Formula	Case	Functional	Remark	Quadrupole coupling C_Q of ¹⁷O [MHz]
melt-quenched amorphous InGaZnO4 (quench rate 270 K/ps)	O atom (bonded to 1 In, 1 Ga and 2 Zn; 3.43 Å from the defect) at an O vacancy holding one H (charge +1; as H on metal; the missing O was bonded to 1 In and 3 Zn; nearest metals Zn at 1.9 Å, Zn at 1.9 Å, Zn at 2.3 Å, In at 2.4 Å and Ga at 3.6 Å)	HSE06 on r2SCAN geometries	such values missed their lab check; a learned potential made the glass	-3.22